Computed values

TeAsCl (P63mc) by DFT (LDA) => softest optical mode frequency at q = 0 (negative if unstable) 26.89 cm⁻¹
Sr2H4SeS3 (Cm, No. 8) by PET-OMat-S+D3(BJ) (machine-learned potential) => average volume per atom 22 Å3/atom
TaW3Mo4 (Pmmm) by DFT-PBEsol => intrinsic resistivity at 300 K 5 micro-ohm cm
SrO4 (C2/c, No. 15) by DFT-HSE06 (remark: without LO-TO splitting) => ω_max(Γ) 1349 cm⁻¹
BaNbRhAs2 (I-4m2, No. 119) by DFT-PBEsol => E_f -0.8 eV/atom
CaZnAl (F-43m, No. 216) by HSE12 => bulk modulus 42 GPa
HfVN2 (Pmmn, No. 59) by PET-OMat-S (machine-learned potential) (remark: not the ground state) => average volume per atom 10 Å3/atom
BaIn2 (Fd-3m, No. 227) by SevenNet-0 (machine-learned potential) => longitudinal sound speed in the polycrystalline material 2.626 km/s, transverse acoustic velocity v_T in polycrystalline form 1.249 km/s, Θ_D (elastic) 130.1 K
CsRb2Na3As2 (R-3m) by DFT-PBEsol (remark: doubtful: the gap is so narrow that the bands may be inverted) => m_e* 0.07 m_0
Ba2YZrO6 (C2/m), -1.2% biaxial strain in the (001) plane by MACE-MPA-0 (machine-learned potential) => average volume per atom 16 Å3/atom
ScGaN2 (R3m, No. 160) by DFT-r2SCAN => E_f -1.2 eV/atom
BeZn3S4 (P-4m2, No. 115) by DFT-PBEsol => directional harmonic mean hole mass ⟨1/m_h*⟩⁻¹ 0.412 m_0, polycrystalline shear modulus in the Voigt-Reuss-Hill approximation 39.77 GPa, Hill-averaged Young's modulus 102.9 GPa, C11 143.4 GPa, C12 37.40 GPa
CdSnZn2Te4 (I-4, No. 82), +1.5% [001] uniaxial strain by r2SCANh => calculated min. direct gap 1.889 eV, strain energy per atom 0.437 meV/atom, uniaxial normal stress (compression negative) 0.279 GPa
Au4AgIn (C2/m), -1.6% uniaxial strain along [001] by DFT-PBEsol => average volume per atom 18 Å3/atom
RuAgZnSn (F-43m, No. 216), in the unit cell of RuRhZnSn by DFT-HSE06 (remark: doubtful: differences from other cells or methods may come from unequal k-meshes, smearings or other settings; without LO-TO splitting) => ω_max(Γ) 206 cm⁻¹
stannite Cu2HgSnSe4 (I-42m, No. 121), +0.5% [110] uniaxial strain by HISS => calculated energy band gap 0.8 eV; vs expt.: unstrained Cu2HgSnSe4 (stannite, I-42m): band gap = 0.17 eV (300 K, direct)
MgTlSbCl6 (P312) by PET-OMat-S (machine-learned potential) => average volume per atom 32 Å3/atom
Cs2RbRhF6 (R-3, No. 148), strained +2.25% in shear between [11-20] and [0001] by DFT-PBEsol => mean nearest-neighbor separation 2.269 angstrom, shortest Rb nearest-neighbour distance 2.592 angstrom, first-shell Rb bond distance (max.) 2.660 angstrom
YNaSTe (R3m, No. 160) by rMGGAC => calculated energy band gap 1.9 eV
Cu2AgZn (P4/mmm) by DFT (LDA) (remark: without LO-TO splitting) => ω_max(Γ) 246 cm⁻¹
Cd2LaZn3 (P6/mmm, No. 191) by PET-OMat-S (machine-learned potential) => E_f -0.2 eV/atom
Ti3NbPd8 (C2/m, No. 12) by DFT-r2SCAN (remark: doubtful: this method may have relaxed the cell to another structure than the given one; without LO-TO splitting) => ω_max(Γ) 258 cm⁻¹
Na2TeCl4I2 (I4/m, No. 87) by LAK (remark: doubtful) => directional harmonic mean hole mass ⟨1/m_h*⟩⁻¹ 0.195 m_0
Pt3Ni2Au (P4/mmm, No. 123), at 2.5 GPa by DFT-PBEsol => a-axis length 2.725 angstrom, unit-cell edge length c 11.11 angstrom, density 18.11 g cm⁻³, mean nearest-neighbor separation 2.600 angstrom, shortest Pt nearest-neighbour distance 2.571 angstrom, first-shell Pt bond distance (max.) 2.865 angstrom